DFT results

Formula, Symmetry, System, Method, Remark, Result
HfB2, "P6/mmm, #191", "vacancy-mediated migration of Al, Hf-substitutional, in a pair with V_Hf, rich limits at Δμi = 0 or zero vacancy formation energy, whichever is reached first, without other compounds", PBEsol on r2SCAN geometries, the same calculation in r2SCAN missed its lab check; may not be converged with the cell's size; an upper bound; a lower path may be missing; diffusion in real samples may be far faster, Q with thermal equilibrium vacancies (Hf-rich limit) 10.69 eV; Q with thermal equilibrium vacancies (B-rich limit) 7.46 eV
GaP (F-43m) at a substitutional Al doping level of 7.7×10²⁰ cm⁻³ (Ga-site dopant fraction x = 3.12%), -, "periodic charge-neutral doping, pristine r2SCAN lattice constants, SOC not included", DFT (r2SCAN), not checked against measurements, number of free charge carriers in the host bands per impurity atom 0.00
α-quartz SiO2, "P3_221, #154", "C–Ga complex (C(O)–Ga(Si)), global-minimum configuration found for each charge state", DD-r2SCAN, the pair may not be bound; the supercell may bias an open shell's anisotropy; depends on the cell's size; not checked against measurements, "lowest eigenvalue of the elastic dipole tensor in charge state -2, with the Fermi level at the VBM (positive for lattice expansion) -14.5 eV; middle eigenvalue of the elastic dipole tensor, charge state -2, EF at the valence band maximum (positive for lattice expansion) 5.5 eV; highest elastic dipole principal value for the defect with charge -2, Fermi level at the top of the valence band (expansion positive) 8.4 eV"
tetragonal P4mm PbTiO3(001) ferroelectric capacitor with Rh(001) electrodes under short-circuit boundary conditions, -, "16-cation-plane film, TiO2-terminated at the bottom and PbO-terminated at the top, Rh (fcc) strained to the film in-plane lattice, sharp interfaces, single domain, polarization down, away from the top electrode", TASK on r2SCAN+rVV10 geometries, "the same calculation in HSE06 missed its lab check; carriers spilled into the film in r2SCAN+rVV10, so barriers and fields reflect a pinned band edge, not the interface", n-type Schottky barrier with polarisation pointing away from the interface 1.12 eV; electron Schottky barrier height with polarization pointing toward the interface -0.41 eV; φBp at the interface where P points from the electrode into the film 1.36 eV; Φp (P pointing toward the interface) 2.90 eV
Nb(110) with adsorbed MoO2Cl2 and no other surface species or termination layer, -, 0.81 intact molecules per nm², r2SCAN+rVV10, "this method missed its lab check; partly dissociated, with a bond stretched by over 18%", "adsorption energy, negative when adsorption is favourable -7.66 eV"
monoclinic Ga2O3, -, "Mg–Si complex (Mg(Ga)–Si(Ga)), charge 0, at a 6-fold site of Ga and a 4-fold site of Ga, C1 symmetry, local vibrational mode: the highest of 4, mainly a stretch of O-Si", DFT (r2SCAN), "its lab check passed, but had no case like this", harmonic frequency ω 931 cm^-1; harmonic frequency with the defect's ²⁸Si replaced by ³⁰Si 919 cm^-1; harmonic frequency ω with an O atom 1.63 Å away from the defect's Si labeled as ¹⁸O instead of ¹⁶O 907 cm^-1
single V atom on freestanding 1H-MoTe2 monolayer with one Te vacancy in the top Te layer, -, -, RPBE on r2SCAN+rVV10 geometries, the same calculation in r2SCAN+rVV10 missed its lab check; the top is a crossing of two electronic states, "ETS (through-sheet penetration, free atom = 0) -1.14 eV; ΔETS for passing through the sheet (ref. adatom on pristine sheet) 0.32 eV"
amorphous In-Zn oxide (In:Zn = 1:3), -, "Zn atom (with a share of the trapped electrons; neighbours O at 1.93, 1.95 and 2.08 Å; nearest metal Zn at 2.44 Å; 1.69 Å from the defect) at an O vacancy with one H 3.7 Å away (charge -1; as H on metal; the missing O was bonded to 4 Zn; the metals nearest to the vacant site are Zn at 1.3 Å, Zn at 1.7 Å, Zn at 1.7 Å, Zn at 2.8 Å and In at 3.3 Å)", DFT (r2SCAN), "such values missed their lab check; a learned potential made the glass; it may ionize in a larger cell; metals trap two of the electrons, and in HSE06 such forms are almost never as stable as charge +1; includes a lasting rearrangement of the glass; the sign means little, as η is near 1", C_Q (e²qQ/h) of ⁶⁷Zn 24.5 MHz; quadrupolar asymmetry parameter ηQ 0.97